Simulation summary

Calculations on neutral N_i in tetragonal ordered Zr0.5Ti1.5Ge (#107) (30-atom cell) with DFT-r2SCAN yield a density of states within about 0.4 eV of the Fermi level of 0.849 states/eV per atom.